Calculated properties

According to r2SCAN, ilmenite-type VCuO3 (R-3) has a lattice parameter a of 4.935 Å, a lattice parameter c of 14.06 Å, a theoretical density of 5.457 g/cm^3, an average distance from each atom to its closest neighbor of 1.830 Å and a V–neighbour distance averaged over the 3 closest atoms of 1.781 Å. At the HSE06+D3(BJ) level, W4Te3S5 (Pm) shows a calculated energy gap of 0.00 eV. At the r2SCAN level, Sn5PbSe6 (C2/m) shows a lattice parameter a of 7.401 Å, a b-axis length of 12.81 Å and a lattice parameter c of 7.402 Å. According to PET-OMat-S (machine-learned potential), Bi2ZnCaBa (Cmc21) has a cell volume per atom of 34.1 Å3/atom. At the BEEF-vdW level, the (100) surface plane of Ga2In2Mg (P4/mbm) (3.6 Å thick film) shows a vacuum work function of 3.93 eV. According to PBEsol, a Ru substitutional on Fe (Ru_Fe) in Fe4ZrHf (F-43m) (substituted fraction x = 1/16) has a substitution energy of 0.01 eV. According to r2SCAN, Al2InGa5As7Sb (Pm) (remark: doubtful: the gap is so narrow that the bands may be crossed or inverted) has a calculated energy gap of 0.03 eV. At the BEEF-vdW level, a neutral vacant Fe site (Va_Fe) in FeCa3N3 (P63/m) (periodic cell with 28 atoms) shows a density of states within about 0.4 eV of the Fermi energy of 0.390 states/eV per atom, a near-E_F spin polarization of 5.19 %, a total magnetization of the cell of 1.228 Bohr magnetons and a maximum site-projected spin moment of 1.624 Bohr magnetons. At the PBEsol level, a neutral vacant Zr site (Va_Zr) in SnZr3Te8 (P63mc) (periodic cell with 24 atoms) shows a density of states within about 0.4 eV of the Fermi energy of 0.402 states/eV per atom. At the HSE12 level, Pd2NiPt3Ca3Ge6 (F222) shows a density of states within about 0.4 eV of the Fermi energy of 0.371 states/eV per atom. According to OFR2, a Cu substitutional on Al (Cu_Al) (site 1 of 2) in D022 titanium trialuminide (substituted fraction x = 1/27) has a density of states within about 0.4 eV of the Fermi energy of 0.525 states/eV per atom. According to PET-MAD-S 1.6+D3(BJ) (machine-learned potential), a neutral S antisite on the Sn site (S_Sn) in SnTiS4 (P2221) (24-atom supercell, referenced to the pure elements) has a formation energy E_f of 2.10 eV. At the PBEsol level, a Li substitutional on Cd (Li_Cd) (site 2 of 3) in Cd3PCl3 (Pm) (substituted fraction x = 1/12) shows a substitution energy of -0.58 eV. At the WC level, Al3Ga3N2P4 (Pm) shows a calculated max. energy gap near E_F of 0.243 eV and a calculated HOMO-LUMO energy gap ΔE_HL of 0.243 eV. According to SG4, Ba2Cu2O3 (C2/m) has an elastic-constant Debye temperature T_D of 224.2 K. According to vdW-DF3-opt1, the (101) surface plane of CuAg4 (P4/mmm) (8.4 Å thick film) has a vacuum work function of 4.58 eV. At the HISS level, Nb substituting for Al (site 3 of 3) in Al4CO4 (Cmc21) (6.25% Nb) (remark: doubtful: differences from other cells or methods may come from unequal k-meshes, smearings or other settings) shows a maximum site-projected spin moment of 0.923 Bohr magnetons. According to HSE06, a Sn substitutional on Ge (Sn_Ge) (site 6 of 7) in Ge7S2Se2Te3 (Cm) (substituted fraction x = 1/28) (remark: doubtful: it includes the strain energy of another functional's geometry) has a substitution energy of -0.32 eV. At the r2SCAN level, the (110) surface plane of Cr5V3 (P4/mmm) (8.1 Å thick film) shows a density of states within about 0.2 eV of the Fermi energy of 0.863 states/eV per atom. According to r2SCAN, a neutral vacant Ni site (Va_Ni) in AlNiTi2 (I4/mmm) (periodic cell with 32 atoms) has an average displacement of first-nearest-neighbor atoms away from the defect site of -0.071 Å and a largest displacement of a host atom of 0.216 Å. At the r²SCAN+D3(BJ) level, a P substitutional on O (P_O) (3-fold site) in LiH3O2 (C2/m) (substituted fraction x = 1/16) shows a total magnetization of the cell of 1 Bohr magnetons. At the MS-PBEl level, a neutral Se vacancy (site 1 of 4) in Hf3TaSe8 (P-3m1) (36-atom cell) shows a density of states within about 0.4 eV of the Fermi energy of 0.371 states/eV per atom. At the r2SCAN level, the (100) surface plane of Pb5Se2Te3 (Immm) (8.9 Å thick film) (remark: doubtful: the cells may differ in a second way, such as a distortion that only some of them made, so their differences needn't come from the stated change) shows an ionization potential (IP) of 4.77 eV. At the PBEsol level, N substituting for O (site 2 of 2) in LuGe2TaO8 (I-4) (1 in 16) shows a substitution energy of 4.61 eV.